First-principles data

Within r2SCAN+rVV10, the band of the antisymmetric deformation of CH3 bonded to O (mixed with the antisymmetric deformation of CH3 bonded to C; 2 modes per cell) at the reacting site after the step O-H* + Hf(MeCp)2Me(OMe) → O-Hf(MeCp)2(OMe)* + CH4 on SiO2(101) (α-cristobalite, 4.9 single silanols/nm²) (computational cell 1.6 nm² in area) (remark: the product may have lower forms) is found to have a share of the named motion in the band of 62 %.